DFT results

Formula & System & Theory & Remark & Gas-phase electronic part of the Gibbs energy barrier at 25 °C [kJ/mol] & Continuum solvation part of the Gibbs energy barrier at 25 °C [kJ/mol] & Zero-point part of the Gibbs energy barrier at 25 °C [kJ/mol] & Thermal enthalpy part of the Gibbs energy barrier at 25 °C [kJ/mol] & Entropic (-TΔS) part of the Gibbs energy barrier at 25 °C [kJ/mol] \\
\hline
NH₃-promoted cleavage of the Si–F bond by H2O in aqueous Si(OSiH₃)₃–F (a model cluster for fluorinated SiO₂) & associative attack at 1 molar etchant, with 3 more water molecules included explicitly & ωB97M-V/SMD//B3LYP-D4 & this method missed its lab check & -48.9 & 21.2 & 12.0 & -3.5 & 67.0 \\
H₃PO₄-induced splitting of Si(OH)F₂-OSiH₃ (SiO₂ model cluster) at its Si–O bond under aqueous conditions & associative attack at 1 molar etchant, with 3 more water molecules included explicitly & ωB97M-V/SMD//B3LYP-D4 & this method missed its lab check & -98.2 & 79.4 & 8.4 & -2.8 & 61.5 \\
H₃PO₄-assisted hydrolysis of the Si–N bond in the silicon nitride cluster model Si(NHSiH₃)₂(NH₂)-NHSiH₃ in aqueous solution & associative attack at 1 molar etchant, with 3 more water molecules included explicitly & ωB97M-V/SMD//B3LYP-D4 & this method missed its lab check; probably overstates the barrier, as another protonated group would leave first; another path, with a much lower barrier, may be taken instead; ωB97M-V's Si-N barriers are far below those from measured etch rates & 88.4 & -32.1 & -4.3 & -0.5 & 0.5 \\
reaction in water in which HF, acting with HCl, cleaves the Si–O bond of a Si(OSiH₃)₃-OH cluster used to model SiO₂ & 3 additional explicit water molecules, 1 M preassociated etchant, associative pathway & ωB97M-V/SMD//B3LYP-D4 & this method missed its lab check & -57.4 & 37.0 & 19.2 & -4.4 & 69.0 \\
aqueous-phase Si–Ge bond scission by HF₂⁻ in the Si(OSiH₃)(GeH₃)₂-GeH₃ model cluster for SiGe under native oxide & associative attack at 1 molar etchant, with 3 more water molecules included explicitly & ωB97M-V/SMD//B3LYP-D4 & this method missed its lab check; rough, as its top isn't a saddle; ωB97M-V's barriers for Ge and SiGe are far above those from measured etch rates & -71.1 & 62.8 & 6.5 & -0.4 & 57.8 \\
the aqueous cleavage of the Si-O bond of Si(OH)F2-OSiH3 (a cluster model of SiO2) by HF with H3O⁺ & 3 further explicit waters, etchant at 1 mol/L, its parts already together, associative path & ωB97M-V/SMD//B3LYP-D4 & this method missed its lab check & -9.0 & -15.6 & 14.3 & -1.6 & 57.7 \\
reaction of water with Si(SiH₃)₃-Br (a cluster model for silicon previously etched with a halogen) that breaks the Si-Br bond in aqueous solution & extra explicit H2O: 3, medium: pure water, mechanism: associative & ωB97M-V/SMD//B3LYP-D4 & this method missed its lab check; rough, as its top isn't a saddle & 10.6 & -28.5 & 1.9 & 4.5 & 33.5 \\
aqueous cleavage of the Hf-O bond of Hf(OH)3-OAl(OH)2(H2O) (a cluster model of doped or mixed HfO2) by H2O2 (keeping its O-O bond) & 3 extra explicit H2O, [etchant] = 1 M, incoming ligand coordinates to the metal first & ωB97M-V/SMD//B3LYP-D4 & this method missed its lab check; the metal has fewer neighbors than in many solids, so may react far more easily than its film; the metal may hold too few waters; ωB97M-V's barriers on metals are below measured ones; forms with a further bridge, which can be much lower, were left out & 74.0 & -13.3 & -7.8 & -0.3 & -2.2 \\
the aqueous cleavage of the Mo-O bond of MoO2(OH)-OMoO2OH (a cluster model of MoO3) by acid hydrolysis with H3O⁺ & 3 further explicit waters, etchant at 1 mol/L, hydrolysis & ωB97M-V/SMD//B3LYP-D4 & this method missed its lab check; rough, as its top isn't a saddle; probably too high, as the hydronium must stay beside the bond; the metal has fewer neighbors than in many solids, so may react far more easily than its film; the metal may hold too few waters; ωB97M-V's barriers on metals are below measured ones; forms with a further bridge, which can be much lower, were left out & 40.1 & -54.7 & 11.5 & -6.5 & 69.3 \\
the aqueous cleavage of the Si-O bond of Si(OSiH3)2F-OSiH3 (a cluster model of SiO2) by H2F3⁻ & 3 further explicit waters, etchant at 1 mol/L, associative path & ωB97M-V/SMD//B3LYP-D4 & this method missed its lab check & -52.3 & 27.8 & 10.0 & -0.9 & 60.6 \\
HF-induced splitting of Si(OSiH₃)(OH)₂-OSiH₃ (SiO₂ model cluster) at its Si–O bond under aqueous conditions & associative attack at 1 molar etchant, with 3 more water molecules included explicitly & ωB97M-V/SMD//B3LYP-D4 & this method missed its lab check & 9.6 & -20.2 & 9.0 & -3.2 & 59.9 \\
HF₂⁻-induced Si–N bond scission at the Si(OH)₂-NH unit of the silicon nitride model ring Si(OH)₂NH(SiH₂NH)₃ in water & associative attack at 1 molar etchant, with 3 more water molecules included explicitly & ωB97M-V/SMD//B3LYP-D4 & this method missed its lab check; ωB97M-V's Si-N barriers are far below those from measured etch rates & -105.9 & 84.2 & 13.1 & -6.0 & 68.9 \\
aqueous F⁻ attack on cluster-modeled low-k organosilicate (Si(CH₃)₃-OSiH₃) with Si-O bond rupture & associative attack at 1 molar etchant, with 3 more water molecules included explicitly & ωB97M-V/SMD//B3LYP-D4 & this method missed its lab check & -38.7 & 54.7 & 11.0 & -2.8 & 61.6 \\
the aqueous cleavage of the In-O bond of [In(OH)3-OSi(OH)3]⁻ (a cluster model of a silicate of In) by acid hydrolysis with H3O⁺ & 3 further explicit waters, etchant at 1 mol/L, hydrolysis & ωB97M-V/SMD//B3LYP-D4 & this method missed its lab check; the metal has fewer neighbors than in many solids, so may react far more easily than its film; the metal may hold too few waters; ωB97M-V's barriers on metals are below measured ones; forms with a further bridge, which can be much lower, were left out & 73.1 & -35.4 & -1.5 & -3.3 & 6.1 \\
HF-induced splitting of Si(OSiH₃)(OH)₂-OH (SiO₂ model cluster) at its Si–O bond under aqueous conditions & associative attack at 1 molar etchant, with 3 more water molecules included explicitly & ωB97M-V/SMD//B3LYP-D4 & this method missed its lab check & 25.7 & -36.4 & 10.9 & -3.4 & 58.3 \\
the aqueous cleavage of the Ti-O bond of Ti(OH)3-OTi(OH)3 (a cluster model of TiO2) by water (helped by NH3) & 3 further explicit waters, etchant at 1 mol/L, hydrolysis & ωB97M-V/SMD//B3LYP-D4 & this method missed its lab check; the metal has fewer neighbors than in many solids, so may react far more easily than its film; the metal may hold too few waters; ωB97M-V's barriers on metals are below measured ones; forms with a further bridge, which can be much lower, were left out & 31.1 & 5.3 & 0.7 & -3.6 & 6.3 \\
aqueous F⁻ attack on cluster-modeled low-k organosilicate (SiF₃-CH₃) with Si-C bond rupture & 1 further explicit water, etchant at 1 mol/L, associative path & ωB97M-V/SMD//B3LYP-D4 & this method missed its lab check; with so few waters the separated reactants lie too high, so the etchant seems too reactive & 150.2 & -24.8 & -5.5 & -6.9 & 17.6 \\
the aqueous cleavage of the Si-N bond of SiF-NH at a corner of the cage Si4(NH)6, whose other corners bear H (a cluster model of silicon nitride) by H3PO4 & 3 further explicit waters, etchant at 1 mol/L, associative path & ωB97M-V/SMD//B3LYP-D4 & this method missed its lab check; ωB97M-V's Si-N barriers are far below those from measured etch rates & -12.6 & -28.1 & 10.3 & 1.4 & 53.9 \\
HF₂⁻-mediated Si–O bond scission in the SiO₂ model cluster Si(OH)₃-OSi(OH)₃ in water & no further explicit waters, etchant at 1 mol/L, associative path & ωB97M-V/SMD//B3LYP-D4 & this method missed its lab check; with so few waters the separated reactants lie too high, so the etchant seems too reactive & 86.7 & -43.1 & -0.6 & -0.9 & 1.8 \\
oxidation of the Si-Si linkage in Si(SiH₃)₂(OH)-SiH₃ (a molecular model of silicon) in aqueous media with H₂SO₅ as the oxidant & extra explicit H2O: 3, etchant: 1 M and preassociated, oxidation: multistep & ωB97M-V/SMD//B3LYP-D4 & this method missed its lab check & 45.9 & -11.2 & 2.7 & -0.1 & 55.0 \\
the aqueous cleavage of the Si-C bond of Si(OH)3-CH2SiH3 (a cluster model of SiC or SiCO) by F⁻ & 3 further explicit waters, etchant at 1 mol/L, associative path & ωB97M-V/SMD//B3LYP-D4 & this method missed its lab check & -34.6 & 103.6 & 7.8 & -4.2 & 63.8 \\
Si–O bond cleavage in Si(OH)F₂-OSi(OH)₃ (SiO₂ cluster model) by HF₂⁻ and NH₄⁺ in aqueous solution & 3 additional explicit water molecules, 1 M preassociated etchant, associative pathway & ωB97M-V/SMD//B3LYP-D4 & this method missed its lab check & 43.6 & -14.4 & 0.8 & -4.8 & 10.9 \\
Si–N hydrolysis at Si(OH)₂-NH in cyclic Si(OH)₂NH(SiH₂NH)₂ (silicon nitride cluster model, aq, H₃PO₄-assisted) & associative attack at 1 molar etchant, with 3 more water molecules included explicitly & ωB97M-V/SMD//B3LYP-D4 & this method missed its lab check; ωB97M-V's Si-N barriers are far below those from measured etch rates & 4.5 & -33.0 & 13.3 & 0.1 & 55.3 \\
the aqueous cleavage of the Si-O bond of Si(CH3)(OH)2-OSi(OH)3 (a cluster model of a low-k organosilicate) by HF & 3 further explicit waters, etchant at 1 mol/L, associative path & ωB97M-V/SMD//B3LYP-D4 & this method missed its lab check & -7.4 & 9.9 & 14.3 & -5.0 & 63.4 \\